Simulation summary

According to DD-r²SCAN, Si on C's site next to interstitial N in 4H-SiC (P63mc) (in its lowest form at each charge) (remark: the pair may not be bound; its two charges lie on unlike sites or axes; not checked against measurements) has an ε(+/-) − E$_v$ of 2.45 eV, a shift per unit pressure of the (+1/-1) defect level measured from the valence band edge, E$_T$ − E$_V$ of 24 meV/GPa and a ∂(E$_{CBM}$ − ε(+1/-1))/∂P of -21 meV/GPa.
At the HSE06 level, a substitutional sulfur impurity at the oxygen site complexed with a substitutional tin impurity at the silicon site (S$_{O}$–Sn$_{Si}$) in alpha-quartz silicon(IV) oxide (lowest-energy configuration for each charge state) (remark: the supercell may bias an open shell's anisotropy; not checked against measurements) shows a formation energy shift per percent of tensile biaxial (001) strain, q = +1, at E$_F$ = E$_V$ of -87 meV/%, a minimum ∂E$_{form}$/∂ε over orientations, uniaxial tension along [100] with lateral relaxation, charge state +1, Fermi level at E$_v$ of -81 meV/% and an upper limit over orientations of the formation energy vs. tensile strain slope, uniaxial stress along [100], charge +1, Fermi energy at the valence band edge of 7 meV/%.
At the rev-vdW-DF2 level, Sc(cyclo[CCHCHCHCH])(Me-amd)Cp adsorbed on Sc/Si-terminated ScSi(010) (axes c < a < b) (Me-amd: N,N'-dimethylacetamidinate) (remark: an adsorbate's ring lies on the surface, and has nearly left its metal) shows a longest C-N bond length in the adsorbate of 1.47 Å, a longest Sc-C bond length in the adsorbate of 2.63 Å and a length of the longest C-C bond within the adsorbed species of 1.50 Å.
At the TASK level, zinc on the aluminum site near the interface of a-Al$_2$O$_3$ on a-InGaZnO$_4$ (within a-Al$_2$O$_3$, 0.9 Å beyond interface 1, first shell of 4 O) (remark: one site in one model; shallow levels aren't counted; includes a wider rearrangement of the stack) shows a q(E$_F$ = E$_{VBM}$), a-InGaZnO$_4$ of 0.00 e and a charge state of lowest formation energy at the conduction band minimum of amorphous InGaZnO$_4$ of -1 e.
According to LC-ωPBE-D3(BJ)/SMD//B3LYP-D4, the reaction of aqueous HF$_2$⁻ and NH$_4$⁺ with Si(OSiH$_3$)(SiH$_3$)$_2$-H that breaks its Si-H bond (a cluster representing the native oxide on silicon) (explicit solvation by 3 extra waters, 1 molar etchant in preassociated form, associative channel) (remark: this method missed its lab check) has a Gibbs energy change ΔG for forming the prereaction complex from the separated reactants at 25 °C of 28.1 kJ mol⁻¹, a Gibbs free energy of the first transition state (Si-F bond formation and 2 H transfers) relative to the separated reactants at 25 °C of 42.8 kJ mol⁻¹, a free energy ΔG of the reaction intermediate referenced to infinitely separated reactants (adduct, 25 °C) of 39.2 kJ mol⁻¹, a Gibbs energy change from the separated reactants to transition state 2 (Si–H bond scission accompanied by hydrogen transfer) at 25 °C of 67.8 kJ mol⁻¹ and a Gibbs energy ΔG of the post-reactive complex relative to the reactants at infinite separation (25 °C) of -62.5 kJ mol⁻¹.
According to r²SCAN+rVV10//rev-vdW-DF2, the step H$_2$* + I* → HI* + H* on the (110) surface of tetragonal MoSi$_2$, Mo/Si-terminated (remark: the same calculation in rev-vdW-DF2 missed its lab check) has an activation energy relative to the separately adsorbed reactants of 1.44 eV.
According to r2SCAN, a substitutional nitrogen impurity at the selenium site complexed with a substitutional oxygen impurity at the selenium site (N$_{Se}$–O$_{Se}$) in 2H-tungsten(IV) selenide (2H polytype, at the measured lattice, charge -1, C3v symmetry, local vibrational mode: the 2nd highest of 5, 2-fold degenerate) has a harmonic frequency of 555 cm^-1, a wavenumber ν̃ in the harmonic approximation from the smaller displacement set of the XC functional comparison of 557 cm^-1 and a harmonic wavenumber after ¹⁴N → ¹⁵N isotopic substitution at the defect N atom of 537 cm^-1.
According to HSE06, a substitutional cadmium impurity at the gallium site complexed with a substitutional scandium impurity at the gallium site (Cd$_{Ga}$–Sc$_{Ga}$) in hexagonal gallium mononitride (charge 0, spin 1/2, about Cs symmetry, nucleus: Ga with 4 N at 1.93 to 1.95 Å, 1.95 Å from the atom with the most spin) (remark: the isotropic part lacks core polarization) has a ⁶⁹Ga isotropic hyperfine coupling of -85.8 MHz and a dipolar hyperfine coupling T(⁶⁹Ga) (A∥ = A$_{iso}$ + 2T) of 0.97 MHz.
According to HSE06-D3(BJ)//r²SCAN+rVV10, the reaction H* + H* → H2(g) (recombinative desorption) at two top atoms that face each other across a trough (Al-H and As-H) on otherwise adsorbate-free AlAs(110) (1.36 nm² supercell) (remark: r2SCAN+rVV10 missed its lab check on barriers) has an activation energy of 0.66 eV and a reverse barrier from the adsorbed products of 0.94 eV.
According to transition-state theory on r²SCAN+rVV10, the reaction GeCl4(g) → GeCl3* + Cl* (dissociative adsorption) at neighbouring atoms of two dimers in one row (bare Si and bare Si) on otherwise H-covered Si(001)-2×1 (2.36 nm² cell) (remark: this method missed its lab check on barriers; a lower path may exist) has a decadic logarithm of the rate per available site in 1/s, from the gas phase over the barrier, at 1 Torr and 400 °C of 2.6, a decadic logarithm of the rate per available site in 1/s, from the gas phase over the barrier, at 1 Torr and 600 °C of 2.5, a decadic logarithm of the rate per available site in 1/s, from the gas phase over the barrier, at 1 Torr and 800 °C of 2.5, a decadic logarithm of the rate per available site in 1/s, from the gas phase over the barrier, at 1 Torr and 1000 °C of 2.5, a lg(k/s⁻¹), adsorbed state → TS, at 400 °C of 11.2 and a lg(k/s⁻¹), adsorbed state → TS, at 600 °C of 11.5.
According to rev-vdW-DF2, the elementary step cyclo[C(O)CCH$_2$CHCHCCHCH]* → cyclo[C(O)CCHCHCHCCHCH]* + H* on the Rh(100) surface (remark: not checked against measurements) has a ΔE$_{rxn}$ (species adsorbed separately) of -0.05 eV.
According to TASK on r²SCAN geometries, InP (F-43m) at a substitutional Ca doping level of 3.1×10²⁰ cm⁻³ (In-site dopant fraction x = 1.56%) (neutral dopants in a periodic supercell, lattice constants fixed at the undoped r2SCAN+rVV10 values, without SOC) (remark: not checked against measurements) has a ratio of free-hole concentration to dopant concentration of 1.
At the PBEsol on HSE06 geometries level, a substitutional calcium impurity at the aluminum site complexed with a substitutional germanium impurity at the aluminum site (Ca$_{Al}$–Ge$_{Al}$) in wurtzite aluminium nitride (charge +1, spin 1/2, about C1 symmetry, nucleus: N with 3 Al at 1.90 to 1.94 Å and 1 Ca at 2.21 Å, with the most spin) shows an isotropic ¹⁴N hfcc of 15.7 MHz, a nitrogen-14 anisotropic hyperfine parameter (A∥ − a)/2 of 26.3 MHz, a ¹⁴N NQCC of 3.42 MHz and a Voronoi spin population of the atom of 0.559 electrons.
At the HSE06 on r²SCAN geometries level, a Ga atom (bonded to 4 O; 3.93 Å from the defect) at an O vacancy (charge +2; the missing O was bonded to 1 Ga and 2 Zn; nearest metals Zn at 1.8 Å, Ga at 1.9 Å, Zn at 2.2 Å, Ga at 3.1 Å and Zn at 3.4 Å) in a-Ga-Zn-O (cation ratio Ga:Zn = 1:2) (remark: such values missed their lab check; a learned potential made the glass; includes a lasting rearrangement of the glass) shows a quadrupole interaction constant C_Q of the ⁷¹Ga nucleus of 13.4 MHz.
At the r²SCAN+rVV10 level, the removal of one surface atom as GeBr2(g) on Ge(111) with one H on every top Ge atom after H→Br exchange of 4.8 per nm² (1.25 nm² surface cell) (remark: not checked against measurements; an upper bound) shows a minimum removal energy over the sites sampled, any ligands coming from the surface of 4.23 eV.
According to r²SCAN+rVV10, N,Cl-codoped polar orthorhombic ZrO$_2$ (Pca2_1) with N on 3.12% and Cl on 3.12% of the anion sites (unstrained Zr$_{32}$O$_{60}$N$_2$Cl$_2$ supercell) has a theoretical density of 5.974 g/cc and an effective frequency of the polar lattice vibrations of 299 cm^-1.
According to r2SCAN, a substitutional yttrium impurity at the titanium site (Y$_{Ti}$) in rhombohedral barium metatitanate has a shortest Y–O bond length, q = +1 of 2.16 Å, an off-center distance of the Y dopant, charge state +1 of 0.15 Å, a shortest Y–O bond length, q = -1 of 2.18 Å and an off-center distance of the Y dopant, charge state -1 of 0.11 Å.
According to RPBE, a single hydrogen atom on the (100) face of iridium (remark: the same calculation in r2SCAN+rVV10 missed its lab check on barriers) has a ΔE$_{hop}$, easy direction of 0.100 eV.
According to r2SCAN, an O atom (bonded to 2 In and 1 Ga; 3.11 Å from the defect) at interstitial H (charge -1; as H on metal; nearest metals Zn at 1.7 Å, Zn at 2.0 Å, In at 2.4 Å, In at 2.8 Å and Ga at 3.6 Å) in amorphous In-Ga-Zn oxide (In:Ga:Zn = 2:3:1) (remark: not checked against measurements; a learned potential made the glass; usually not the lowest form at this charge; includes a lasting rearrangement of the glass; without the cell's charged background, about 0.2 eV higher per unit of positive charge; with the core hole its sign may differ) has an initial-state chemical shift of the O 1s binding energy from its mean in the defect-free film of 0.10 eV and an initial-state ΔBE(O 1s) vs. the same atom without the defect of 0.27 eV.
According to r²SCAN-D4/SMD//B3LYP-D4, the aqueous oxidation of the Si-Si bond of SiH(OH)-Si on an edge of a ten-atom cage cut from silicon and capped with H, as on a (100) face (a cluster model of silicon) by ClO⁻ (3 further explicit waters, etchant at 1 mol/L, an alternative to the lowest path found, multistep oxidation) (remark: this method missed its lab check; only the oxidant's O transfer was searched, and its Cl transfer may be much faster) has a Gibbs free energy of activation ΔG‡ at 25 °C for the greatest climb from the reactants or any previously reached minimum of 37.4 kJ mol⁻¹.
According to HSE06 on r²SCAN+rVV10 geometries, layered hexagonal (held flat) AlN with Li on 8.33% of the cation sites and Si on 16.7% of the cation sites (stress-free, one quasi-random Al36Si8Li4N48 cell) (remark: this method missed its lab check) has a calculated bandgap (counting any defect levels) of 3.75 eV.
According to transition-state theory with Eckart tunneling on PW6B95-D3(BJ)//ωB97X-D3(BJ), the gas-phase silylation ScCp2Cl + SiH4 → Sc(SiH3)CpCl + CpH (remark: not checked against measurements) has a log₁₀ of the second-order rate constant (cm³ molecule⁻¹ s⁻¹) in the infinite-pressure limit at 100 °C of -38.0, a log₁₀ of the second-order rate constant (cm³ molecule⁻¹ s⁻¹) in the infinite-pressure limit at 200 °C of -31.5, a log₁₀ of the second-order rate constant (cm³ molecule⁻¹ s⁻¹) in the infinite-pressure limit at 300 °C of -27.2 and a log₁₀ of the second-order rate constant (cm³ molecule⁻¹ s⁻¹) in the infinite-pressure limit at 400 °C of -24.5.
According to r2SCAN, nitrogen in an interstitial position (N$_{i}$) in carbon (Fd$\bar{3}$m, #227) (charge 0, C2v symmetry, local vibrational mode: the highest of 2, mainly a stretch of C-N) has a harmonic frequency of 1879 cm^-1, a harmonic wavenumber after ¹⁴N → ¹⁵N isotopic substitution at the defect N atom of 1850 cm^-1 and an ω$_{harm}$ (one ¹²C → ¹³C, 1.27 Å from defect N) of 1841 cm^-1.
According to r2SCAN, a Zn atom (neighbours O at 1.94, 2.00 and 2.01 Å; H at 1.73 Å; nearest metal Zn at 2.99 Å; 1.73 Å from the defect) at an O vacancy holding two H (charge 0; as two H on metals; the missing O was bonded to 4 Zn; nearest metals Zn at 1.9 Å, Zn at 1.9 Å, Zn at 1.9 Å, Zn at 2.2 Å and Ga at 3.5 Å) in amorphous indium gallium zinc oxide with an atomic ratio of In:Ga:Zn = 5:1:6 (remark: such values missed their lab check; a learned potential made the glass) has a QCC C_Q for Zn-67 of -13.0 MHz and an asymmetry parameter of the nuclear quadrupole interaction of 0.35.